a B1 NaH(001) slab (12.0 Å thick) was studied in GGA-PBE, where its ionization energy equals 4.20 eV.
trigonal Ge1 Si2 (P3m1) was studied in AM05, where its theoretical occupied-unoccupied gap equals 0.075 eV.
a trigonal ordered Ga₀.₅Al₀.₅P(11-20) slab (P3m1) (9.7 Å thick) was studied in GGA-PBE, where its mean nearest-neighbor separation equals 2.351 Å, its slab thickness between the outermost nuclei equals 8.108 Å and its minimum interatomic distance equals 2.307 Å.
The (11-20) surface of NaCuCl2 (P3m1) (6.1 Å film) was studied in GGA-PBE, where its mean nearest-neighbor separation equals 2.359 Å, its slab thickness between the outermost nuclei equals 4.644 Å and its minimum interatomic distance equals 2.241 Å.
a marcasite FeTe₂(010) slab (Pnnm) (9.4 Å thick) was studied in RPBE (remark: doubtful), where its vacuum work function equals 4.62 eV.
Hf substituting for Th in orthorhombic Au1 Th1 (Cmcm) (1 in every 12 substituted) was studied in PET-OMat-S (machine-learned potential), where its substitution energy E_sub equals 0.71 eV.
An atomically thin sheet of monoclinic ordered SnS₁.₅Se₀.₅ (Cm) (2-layer stack) was studied in r2SCAN+rVV10 (remark: doubtful), where its electron effective mass m* equals 0.37 mₑ.
a tetragonal Al5 Ni2 Pt1 Ru2(110) slab (P4/mmm) (8.5 Å thick) was studied in GGA-PBEsol, where its vacuum work function equals 4.83 eV.
Within rSCAN, an orthorhombic Ga1 In2 P3(010) slab (Imm2) (6.1 Å thick) is found to have an ionization energy of 5.31 eV.
A neutral La monovacancy in orthorhombic La1 N4 Y3 (Cmmm) (32-atom supercell) was studied in GGA-PBEsol (remark: doubtful), where its net spin magnetic moment per cell equals 0.478 μ_B and its maximum local spin moment equals 0.043 μ_B.
A neutral In vacancy in InGaTe2 (R-3m) (28-atom cell, from the pure elements) was studied in GGA-PBEsol (remark: doubtful), where its E_f equals 0.64 eV.
orthorhombic Ag2 Bi1 Cs4 Sb1 (Amm2) was studied in HSE06, where its theoretical energy band gap equals 1.46 eV.